Calculated properties

(100)-oriented Cu$_{2}$O carrying 5.6 OH/nm² in bridge sites (simulating copper's native oxide) relative to methyl-capped amorphous SiO$_{2}$ carrying 2.8 Si-CH$_{3}$ and 1.4 residual OH per nm² (simulating SiOCH), initial uptake of bis(ethylcyclopentadienyl)ruthenium after the inhibitor acetylacetone (enol) (100 Pa; a layer with a one-molecule gap in each cell wherever it stays), under 10 Pa of precursor by transition-state theory on rev-vdW-DF2//r2SCAN+rVV10 (no better than guessing on published processes) (remark: this method missed its lab check on sticking probabilities; first steps on ideal surfaces, not a film's selectivity; one patch of a glass that a learned potential made; the limits are for a further step that takes 1 s or no time; the slab may have a lower form; this approach missed its lab check on selectivity; uptake on SiOCH may be too high; uptake on oxidised Cu may be too low) → lower limit of log10 of the uptake rate on oxidized Cu over that on SiOCH at 150 °C 5.4, log10 of the oxidized-Cu/SiOCH uptake rate ratio, upper limit, at 150 °C 8.3